La2Pd6SnGe (C2/m) was studied in PBEsol, where its longitudinal wave velocity of the polycrystalline aggregate equals 3.397 km s⁻¹, its polycrystalline shear wave velocity equals 1.635 km s⁻¹ and its Debye temperature from elastic wave velocities equals 201.1 K. AlCo3Ti2 (No. 65) was studied in PBEsol, where its longitudinal wave velocity of the polycrystalline aggregate equals 6.667 km s⁻¹, its polycrystalline shear wave velocity equals 3.582 km s⁻¹ and its Debye temperature from elastic wave velocities equals 516.1 K. Ni8Co4Fe (No. 12) was studied in PBEsol, where its longitudinal wave velocity of the polycrystalline aggregate equals 6.471 km s⁻¹, its polycrystalline shear wave velocity equals 3.558 km s⁻¹ and its Debye temperature from elastic wave velocities equals 540.1 K. Within PBEsol, Pt10InGa5 (P2/m) is found to have a longitudinal wave velocity of the polycrystalline aggregate of 4.060 km s⁻¹, a polycrystalline shear wave velocity of 1.811 km s⁻¹ and a Debye temperature from elastic wave velocities of 246.2 K. Pt3Ir3Rh2 (No. 21) was studied in PBEsol, where its longitudinal wave velocity of the polycrystalline aggregate equals 5.252 km s⁻¹, its polycrystalline shear wave velocity equals 2.886 km s⁻¹ and its Debye temperature from elastic wave velocities equals 395.1 K. Within HSE06, W3TaMo2Al2 (Pmm2) is found to have a longitudinal wave velocity of the polycrystalline aggregate of 5.784 km s⁻¹, a polycrystalline shear wave velocity of 3.284 km s⁻¹ and a Debye temperature from elastic wave velocities of 436.4 K. Within PBEsol, Fe2NbZrP2 (No. 31) is found to have a longitudinal wave velocity of the polycrystalline aggregate of 7.513 km s⁻¹, a polycrystalline shear wave velocity of 4.298 km s⁻¹ and a Debye temperature from elastic wave velocities of 605.2 K. Within r2SCAN, PbGeO3 (Pm-3m) is found to have a longitudinal wave velocity of the polycrystalline aggregate of 6.080 km s⁻¹, a polycrystalline shear wave velocity of 3.549 km s⁻¹ and a Debye temperature from elastic wave velocities of 521.2 K. Within PBEsol, Ag4LiNaCl6 (No. 65) is found to have a longitudinal wave velocity of the polycrystalline aggregate of 3.655 km s⁻¹, a polycrystalline shear wave velocity of 1.519 km s⁻¹ and a Debye temperature from elastic wave velocities of 188.4 K. Within MACE-MPA-0 (machine-learned potential), GaAl3In6P4As6 (No. 6) is found to have a longitudinal wave velocity of the polycrystalline aggregate of 4.703 km s⁻¹, a polycrystalline shear wave velocity of 2.439 km s⁻¹ and a Debye temperature from elastic wave velocities of 275.0 K. Hf3ZrSi8 (Cm) was studied in PBEsol, where its longitudinal wave velocity of the polycrystalline aggregate equals 6.088 km s⁻¹, its polycrystalline shear wave velocity equals 3.709 km s⁻¹ and its Debye temperature from elastic wave velocities equals 484.3 K. Ga2AlInP2Sb2 (No. 1) was studied in PET-OMAD-S (machine-learned potential), where its longitudinal wave velocity of the polycrystalline aggregate equals 4.588 km s⁻¹, its polycrystalline shear wave velocity equals 2.541 km s⁻¹ and its Debye temperature from elastic wave velocities equals 287.3 K. Within PBEsol, Sn4PtNiFe2Nb4 (No. 82) is found to have a longitudinal wave velocity of the polycrystalline aggregate of 5.361 km s⁻¹, a polycrystalline shear wave velocity of 2.817 km s⁻¹ and a Debye temperature from elastic wave velocities of 358.2 K. MoNbC2 (No. 189) was studied in HSE06, where its longitudinal wave velocity of the polycrystalline aggregate equals 8.231 km s⁻¹, its polycrystalline shear wave velocity equals 4.483 km s⁻¹ and its Debye temperature from elastic wave velocities equals 675.1 K. Within r2SCAN, Zn6Ni5Mn (No. 71) is found to have a longitudinal wave velocity of the polycrystalline aggregate of 5.214 km s⁻¹, a polycrystalline shear wave velocity of 2.647 km s⁻¹ and a Debye temperature from elastic wave velocities of 386.2 K. Within PBEsol, Ta2CoNi5Al4 (I4/mmm) is found to have a longitudinal wave velocity of the polycrystalline aggregate of 5.699 km s⁻¹, a polycrystalline shear wave velocity of 2.917 km s⁻¹ and a Debye temperature from elastic wave velocities of 421.2 K.